Simulation summary

## AsBr3Cl2Mg4 (P-62m)
hybrid DFT (HSE06) results
remark: doubtful: it includes the strain energy of another functional's geometry
formation energy referenced to the P-62m phases of Mg4AsCl5 and Mg4AsBr5: -2.276 meV per atom

## ScInCS (P3m1), neutral S vacancy, 36-atom cell, from the pure elements
DFT (PBEsol) results
defect formation energy: 3.75 eV

## IrNiGe2 (Pmn21)
DFT (PBE) results
cell volume per atom: 15.0 Å³/atom

## SSb2SeTe (P2/m)
DFT-LDA results
compression modulus: 47 GPa